Computed values

Formula, Symmetry, Functional, Result
C8H13F2N3O3S, "P21, no. 4", r2SCAN+rVV10, nearest neighbours (C–S) 1.80 Å
Ba4GeBi4, "P42/nmc, no. 137", r2SCAN+rVV10, nearest neighbours (Ge–Bi) 2.80 Å; nearest neighbours (Ba–Ge) 3.43 Å
PbBe2(BO3)2, "P-1, no. 2", DFT-r2SCAN, nearest neighbours (B–O) 1.36 Å; nearest neighbours (Be–O) 1.58 Å; nearest neighbours (Pb–O) 2.55 Å
GdReB4, "Pbam, no. 55", DFT-r2SCAN, nearest neighbours (B–B) 1.74 Å; nearest neighbours (Re–B) 2.33 Å; nearest neighbours (Gd–B) 2.68 Å
Sr2MnSnSe5, "Cmc21, no. 36", r2SCAN+rVV10, nearest neighbours (Mn–Se) 2.44 Å; nearest neighbours (Sn–Se) 2.64 Å; nearest neighbours (Sr–Se) 3.03 Å
C13H17NO4, "P-1, no. 2", r2SCAN+rVV10, nearest neighbours (H–O) 1.01 Å; nearest neighbours (H–N) 1.02 Å; nearest neighbours (C–H) 1.08 Å; nearest neighbours (C–O) 1.23 Å; nearest neighbours (C–C) 1.39 Å
RbIn2NpBr6, "R3, no. 146", r2SCAN+U, nearest neighbours (Np–Br) 2.89 Å; nearest neighbours (In–Br) 3.20 Å; nearest neighbours (Rb–Br) 3.37 Å
Rb2PtTeS, "Imm2, no. 44", r2SCAN+rVV10, nearest neighbours (Pt–S) 2.42 Å; nearest neighbours (Pt–Te) 2.61 Å; nearest neighbours (Rb–S) 3.38 Å
TlY3O6, "R-3, no. 148", DFT-r2SCAN, nearest neighbours (Y–O) 2.22 Å; nearest neighbours (Tl–O) 2.25 Å
Cr4RhIr7, "P-1, no. 2", DFT-r2SCAN, nearest neighbours (Cr–Ir) 2.61 Å; nearest neighbours (Cr–Rh) 2.64 Å
(H3O)Br·H2O, "P21/c, no. 14", r2SCAN+rVV10, nearest neighbours (O–H) 0.98 Å; nearest neighbours (H–Br) 2.16 Å
Ba3In3Al2, "Cmcm, no. 63", DFT-r2SCAN, nearest neighbours (In–Al) 2.91 Å; nearest neighbours (Ba–In) 3.50 Å
Fe2Al, P-3m1, DFT-r2SCAN, nearest neighbours (Fe–Fe) 2.44 Å; nearest neighbours (Fe–Al) 2.55 Å
Rb2VF6, "Immm, no. 71", r2SCAN+U, nearest neighbours (V–F) 1.84 Å; nearest neighbours (Rb–F) 2.99 Å
BaMgBiSb, "I4/mmm, no. 139", r2SCAN+rVV10, nearest neighbours (Mg–Sb) 2.89 Å; nearest neighbours (Bi–Bi) 3.27 Å; nearest neighbours (Ba–Bi) 3.64 Å
Sr3IO6, R-3, DFT-r2SCAN, nearest neighbours (I–O) 1.89 Å; nearest neighbours (Sr–O) 2.41 Å